Calculated properties

| formula | symmetry | functional | excess of the least direct gap over the band gap by DD-r2SCANH [eV] |
|---|---|---|---|
| niobium trisulphide-I | - | DD-r2SCANH with spin-orbit coupling | 0.29 |
| rhombohedral K₄CdP₂ | R3̄m, no. 166 | DD-r2SCANH with spin-orbit coupling | 0.09 |
| tetragonal Rb₂MgBr₄ | I4/mmm, no. 139 | DD-r2SCANH with spin-orbit coupling | 0.17 |
| K2NiP2 | Cmcm | DD-r2SCANH | 0.06 |
| orthorhombic LuTeI | Cmcm, no. 63 | DD-r2SCANH with spin-orbit coupling | 0.13 |
| MgCd2P2 | P-3m1 | DD-r2SCANH with spin-orbit coupling | 0.28 |
| MoSeS | P-6m2 | DD-r2SCANH with spin-orbit coupling | 0.24 |
| orthorhombic TlClO₂ | Cmcm, no. 63 | DD-r2SCANH with spin-orbit coupling | 0.86 |
| tetragonal ordered Na₀.₅Li₀.₅MgAs | P4/nmm, no. 129 | DD-r2SCANH with spin-orbit coupling | 0.09 |
| monoclinic zinc squarate (ZnC₄O₄) | C2/m, no. 12 | DD-r2SCANH with spin-orbit coupling | 0.59 |
| cubic Cu₃SbS₄ | P4̄3m, no. 215 | DD-r2SCANH with spin-orbit coupling | 0.05 |
| orthorhombic Li₃GaGeO₅ | Pna2₁, no. 33 | DD-r2SCANH with spin-orbit coupling | 0.00 |
| hexagonal LiY₃SiSe₇ | P6₃, no. 173 | DD-r2SCANH with spin-orbit coupling | 0.15 |
| trigonal Mg₂PbP₂ | P3̄m1, no. 164 | DD-r2SCANH with spin-orbit coupling | 0.02 |
| Ca2MgWO6 | P21/c | DD-r2SCANH with spin-orbit coupling | 0.05 |
| monoclinic CaHgOCl₂ | C2/m, no. 12 | DD-r2SCANH with spin-orbit coupling | 0.00 |
| trigonal YGeSbO₆ | P312, no. 149 | DD-r2SCANH with spin-orbit coupling | 0.25 |
| orthorhombic CsInO₂ | Pna2₁, no. 33 | DD-r2SCANH with spin-orbit coupling | 0.00 |
| trigonal NH₄In₂I₃ | P3m1, no. 156 | DD-r2SCANH with spin-orbit coupling | 0.04 |
| 6R-lead diiodide | - | DD-r2SCANH with spin-orbit coupling | 0.00 |
| rhombohedral Na₂Ca₃I₈ | R3̄m, no. 166 | DD-r2SCANH with spin-orbit coupling | 0.00 |
| LiGaSi2N4 | Pc | DD-r2SCANH with spin-orbit coupling | 0.22 |
| rhombohedral Tl₂BaSe₂ | R3̄m, no. 166 | DD-r2SCANH with spin-orbit coupling | 0.00 |
| tetragonal CaSnTe₂ | P4/nmm, no. 129 | DD-r2SCANH with spin-orbit coupling | 0.02 |
| tetragonal Li₂SrHfF₈ | I4̄, no. 82 | DD-r2SCANH with spin-orbit coupling | 0.07 |
| tetrarooseveltite (bismuth(III) arsenate) | - | DD-r2SCANH with spin-orbit coupling | 0.15 |
| rhombohedral K₃MoO₃F₃ | R3, no. 146 | DD-r2SCANH with spin-orbit coupling | 0.00 |
| orthorhombic CsYCdSe₃ | Cmcm, no. 63 | DD-r2SCANH with spin-orbit coupling | 0.03 |
| rhombohedral PbHg₂Br₃Cl₃ | R3, no. 146 | DD-r2SCANH with spin-orbit coupling | 0.08 |
| HgAl2Se4 | Fd-3m | DD-r2SCANH with spin-orbit coupling | 0.00 |
| orthorhombic ordered RbK₀.₅Na₀.₅O | Ibam, no. 72 | DD-r2SCANH with spin-orbit coupling | 0.00 |
| KTlCl2 | I4/mmm | DD-r2SCANH with spin-orbit coupling | 0.41 |